Simulation summary

[revTPSS] Al3Mo4Ge5 (space group P1): net magnetic moment μ = 0.00 Bohr magnetons per atom
[r²SCAN+rVV10] PtMnCdCuO6 (space group Pmma): net magnetic moment μ = 0.20 Bohr magnetons per atom